Simulation summary

DFT (r2SCAN) predicts that Al3 Mg2 Pt4 (Cmce) has an interband ε2 (0.5 eV) of 108, an interband ε2 (0.75 eV) of 75, an interband ε2 (1 eV) of 53, an interband ε2 (1.25 eV) of 34, an interband ε2 (1.5 eV) of 25 and an interband ε2 (2 eV) of 14.
DFT (r2SCAN) predicts that Cu2 La3 Pd7 (R-3m) has a formation energy of -0.7 eV per atom.
DFT (r2SCAN) predicts that B7 Co1 Ta3 (Cmcm) has an interband ε2 (0.5 eV) of 82, an interband ε2 (0.75 eV) of 61, an interband ε2 (1 eV) of 44, an interband ε2 (1.25 eV) of 39, an interband ε2 (1.5 eV) of 34 and an interband ε2 (2 eV) of 27.
DFT (r2SCAN) gives Ag1 Sc8 (I4/mmm) a unscreened plasma energy of free electrons of 2.16 eV, a least unscreened plasma energy over polarisations of 1.54 eV, a lowest plasmon of 12.27 eV, a plasmonic quality −ε1/ε2 at 633 nm of 0.13, a sunlight absorbed by an opaque piece of 47 % and a daylight through a 10 nm film of 35 %.
DFT (r2SCAN) predicts that V4ZnAlN2 (P-6m2) (remark: metallic, and in good metals electrons carry most of the heat) has an electronic thermal conductivity by Wiedemann Franz at 300 K of 21 W/(m K), a bulk over shear modulus of 1.36, a longitudinal sound speed of 7.67 km/s, a transverse sound speed of 4.67 km/s, a mean sound speed of 5.16 km/s, a Debye temperature of 677 K and a minimum lattice thermal conductivity of 1.8 W/(m K).
DFT (r2SCAN) predicts that As2 Cu1 Pt1 Sr1 (P4/nmm) has a formation energy of -0.8 eV per atom.
r²SCAN+rVV10 gives C3H10NI (P21/m) a nearest neighbours (H–N) of 1.05 Å, a nearest neighbours (C–H) of 1.09 Å and a nearest neighbours (H–I) of 2.44 Å.
DFT (r2SCAN) predicts that Ag4 Al4 Ca3 (I-43m) has a permittivity at 633 nm (ε1) of -6.2 and a permittivity at 633 nm (ε2) of 24.
DFT (r2SCAN) predicts that Ca2Pt4InGa3 (P-4m2) has a volume of 19 Å³ per atom.
DFT (r2SCAN) gives B1 Mg1 Pd3 (P4/mbm) a quadrupole coupling size (B) of 0.220 MHz and a highest NQR line (B) of 0.110 MHz.
DFT (r2SCAN) predicts that Mo1 Nb1 W6 (Cmmm) has a permittivity at 633 nm (ε1) of -0.75 and a permittivity at 633 nm (ε2) of 27.
DFT (r2SCAN) gives MgCuIn (P-62m) an interband ε2 (3 eV) of 8.9 and an interband ε2 (5 eV) of 3.3.